{"compound": "Ta(NMe2)5 adsorbed on bare Si(100), with buckled dimers (p(2×2))", "system": "coverage 0.85 per nm², reacted: split into TaC6H18N3 (on Si) and 2 × C2H6N (on Si), 2 Ta-N bonds opened", "method": "RPBE-D3//r²SCAN+rVV10", "remark": "the same calculation in r2SCAN+rVV10 missed its lab check; other products may be lower", "ΔE_ads, reactive, from the gas phase (exothermic < 0) [eV]": -3.06}
{"compound": "AlMe2Cl adsorbed on α-quartz SiO2(0001) with 9.7 F per nm²", "system": "coverage 0.70 per nm², reacted: split into AlCH3FCl (with F from the surface, on F) and CH3 (on Si), 1 Al-C bond opened", "method": "ωB97M-V//r²SCAN+rVV10", "remark": "not checked against measurements; counts from the monomer, though the vapour can be largely dimers; other products may be lower", "ΔE_ads, reactive, from the gas phase (exothermic < 0) [eV]": -1.31}